Computed values

compound; system; theory; remark; result
V_O defect in amorphous InGaZnO4; S1 (168-atom structural model); HISS; "a learned potential made the glass; not checked against measurements"; transition level below conduction band (+2/0, between each charge's most stable site) 0.21 eV
amorphous indium gallium zinc oxide (In:Ga:Zn = 5:1:3 in atomic ratio) with interstitial oxygen; at a site where it rests at charge 0 as a peroxide ion, with O bonded to Zn at 2.02 Å, Zn at 2.10 Å, In at 2.23 Å, and O bonded to Zn at 2.00 Å, In at 2.31 Å; HISS; "a learned potential made the glass; not checked against measurements, and a related check on crystals missed; one site in one model"; "transition level below conduction band (0/-2) 1.26 eV; transition level above valence band (0/-2) 1.78 eV"
amorphous indium zinc oxide (In:Zn = 5:1 in atomic ratio) with interstitial oxygen; at a site where it relaxes in charge state 0 to a peroxide ion, with O–In bonds of 2.12 and 2.19 Å on one O and 2.18 and 2.42 Å on the other; HSE06 (relaxed in HSE06); "a learned potential made the glass; not checked against measurements, and a related check on crystals missed; one site in one model"; "transition level below conduction band (0/-1) -0.22 eV; transition level above valence band (0/-1) 2.26 eV"
nitrogen substituting for oxygen in amorphous indium gallium zinc oxide (In:Ga:Zn = 2:3:1); site: O, original bond lengths: O–Ga 1.95 and 2.12 Å, O–In 2.13 and 2.30 Å; HSE06 (relaxed in HSE06); "a learned potential made the glass; not checked against measurements, and a related check on crystals missed; the RPA puts such levels lower in energy; one site in one model"; transition level below conduction band (+1/-1) 1.02 eV
N_O defect in amorphous Ga2O3; O site, d(Ga–O) = 1.83, 1.91, 1.92 Å in the defect-free cell; hybrid DFT (HSE06); "a learned potential made the glass; not checked against measurements, and a related check on crystals missed; the RPA puts such levels lower in energy; one site in one model"; transition level below conduction band (+1/-1) 1.76 eV
N on O's site in amorphous In-Ga-Zn oxide (In:Ga:Zn = 4:2:3); at an O site originally bonded to Ga at 1.88 Å, Zn at 2.05 Å, Zn at 2.06 Å, In at 2.41 Å; HISS; "a learned potential made the glass; not checked against measurements, and a related check on crystals missed; a single hole may be bound too weakly; one site in one model"; "transition level below conduction band (+1/0) 1.20 eV; transition level below conduction band (0/-1) 1.75 eV; transition level above valence band (+1/0) 2.11 eV; transition level above valence band (0/-1) 1.56 eV"
substitutional N on the O site in amorphous In-Zn-O (In:Zn = 1:5); site-averaged; HISS; "a learned potential made the glass; not checked against measurements, and a related check on crystals missed; a single hole may be bound too weakly"; "transition level below conduction band (+1/0) 0.84 eV; transition level below conduction band (0/-1) 1.04 eV; transition level above valence band (+1/0) 2.10 eV; transition level above valence band (0/-1) 1.90 eV"
(O2)_i in a-InGaO (In:Ga = 1:1); void-adjacent site whose q = 0 configuration is triplet O2 with neither O metal-bound; HSE06 (relaxed in HSE06); "a learned potential made the glass; not checked against measurements, and a related check on crystals missed; one site in one model"; "transition level below conduction band (0/-2) 0.14 eV; transition level below conduction band (0/-1) 0.43 eV; transition level below conduction band (-1/-2) -0.16 eV"
nitrogen substituting for oxygen in amorphous indium gallium zinc oxide (In:Ga:Zn = 1:1:2); at the oxygen site bound to gallium at 1.84 and 1.88 Å and to zinc at 1.97 Å before defect formation; DFT (r2SCAN); "a learned potential made the glass; not checked against measurements, and a related check on crystals missed; a single hole may be bound too weakly; one site in one model; includes a lasting rearrangement of the glass"; "transition level below conduction band (+1/0) 0.40 eV; transition level above valence band (+1/0) 0.97 eV"
F on O's site in amorphous In-Ga-Zn oxide (In:Ga:Zn = 4:1:1); at an O site originally bonded to In at 2.05 Å, In at 2.18 Å, In at 2.26 Å, In at 2.46 Å; DD-PBE0; "a learned potential made the glass; not checked against measurements; one site in one model"; transition level below conduction band (+1/-1) -0.87 eV
amorphous indium gallium zinc oxide (In:Ga:Zn = 3:1:1 in atomic ratio) with interstitial oxygen; at a site where it rests at charge 0 as a peroxide ion, with O bonded to Zn at 2.01 Å, Zn at 2.01 Å, Zn at 2.09 Å, and O bonded to Zn at 1.95 Å, In at 2.42 Å, Zn at 2.46 Å; DFT (r2SCAN); "a learned potential made the glass; not checked against measurements, and a related check on crystals missed; a single hole may be bound too weakly; one site in one model"; "transition level below conduction band (0/-1) 0.60 eV; transition level below conduction band (-1/-2) 0.76 eV; transition level above valence band (0/-1) 0.71 eV; transition level above valence band (-1/-2) 0.54 eV"
an interstitial O2 molecule in amorphous In-Ga-Zn oxide (In:Ga:Zn = 1:1:4); at a site beside a void where it rests at charge 0 as a triplet O2 molecule, with O bonded to no metal, and O bonded to Zn at 2.38 Å; DFT (r2SCAN); "a learned potential made the glass; not checked against measurements, and a related check on crystals missed; one site in one model"; "transition level below conduction band (0/-2) 0.52 eV; transition level below conduction band (0/-1) 0.70 eV; transition level below conduction band (-1/-2) 0.35 eV"
an adatom of Ru on free-standing monolayer h-BN; -; dielectric-dependent range-separated hybrid r2SCAN; "the conduction band edge is a weakly bound state; such values missed their lab check"; "transition level below conduction band (+1/0) 5.13 eV; transition level below conduction band (0/-1) 1.61 eV"
O_i in a-In2O3; at a site where it relaxes in charge state 0 to a peroxide ion, with O–In bonds of 2.23, 2.31 and 2.49 Å on one O and 2.16 and 2.43 Å on the other; HSE06 (relaxed in HSE06); "a learned potential made the glass; not checked against measurements, and a related check on crystals missed; one site in one model"; "transition level below conduction band (0/-1) 0.15 eV; transition level below conduction band (-1/-2) 0.82 eV; transition level above valence band (0/-2) 1.56 eV; transition level above valence band (0/-1) 1.89 eV; transition level above valence band (-1/-2) 1.23 eV"
V_O in a-In-Ga-Zn-O (In:Ga:Zn = 3:2:1); mean value over samples; HSE06 (relaxed in HSE06); "a learned potential made the glass; not checked against measurements; the RPA puts such levels lower in energy"; transition level below conduction band (+2/0, between each charge's most stable site) -0.15 eV
N on O's site in amorphous In-Ga-Zn oxide (In:Ga:Zn = 1:4:1); at an O site originally bonded to Ga at 1.87 Å, Ga at 2.10 Å, In at 2.18 Å; HISS; "a learned potential made the glass; not checked against measurements, and a related check on crystals missed; a single hole may be bound too weakly; one site in one model"; "transition level below conduction band (+1/0) 1.98 eV; transition level below conduction band (0/-1) 0.53 eV; transition level above valence band (+1/0) 1.84 eV; transition level above valence band (0/-1) 3.28 eV"